Computed values

## rhombohedral AlIn4PAs4 [R3m, rhombohedral], (11-20)-oriented surface, t_film = 4.3 Å
DFT-r2SCAN results
remark: doubtful: it includes the strain energy of another functional's geometry
surface energy: 0.51 J/m2

## orthorhombic Ga3InN4 [Amm2, orthorhombic], neutral In monovacancy (V_In), in-plane biaxial strain of -0.5%, (010) orientation (pseudocubic {110}), 32-atom simulation cell
HSE06@PBE results
net spin moment of the cell: 3 μB
largest spin moment on one atom: 0.255 μB

## rhombohedral ZrMgN2 [R-3m, rhombohedral], (11-20)-oriented surface, t_film = 6.4 Å
r2SCAN+rVV10 results
calculated band gap: 2.00 eV

## CrTi2ZrN4 [P1], Ru substituting for Ti (site 2 of 2), 1 in 8
DFT-PBE results
remark: doubtful: it includes the strain energy of another functional's geometry
substitution energy: 4.42 eV

## TiGe2 [Immm], (010) surface, 7.0 Å film
DFT-PBE results
remark: doubtful: it includes the strain energy of another functional's geometry
surface energy: 1.32 J/m2

## monoclinic Ge2SiN4 [P2_1/m, monoclinic], Bi substituting for Ge (Bi_Ge) (site 2 of 2), sublattice concentration 1/8
PBEsol+D3(BJ) results
remark: doubtful: it includes the strain energy of another functional's geometry
substitution energy: 5.30 eV

## monoclinic AlGa4P5 [Cm, monoclinic]
DFT (LDA) results
lattice constant a: 6.622 Å
lattice constant b: 3.824 Å
lattice constant c: 15.74 Å

## FeNiB [Amm2]
DFT-PBE results
lattice constant a: 4.220 Å
lattice constant b: 7.104 Å
lattice constant c: 7.133 Å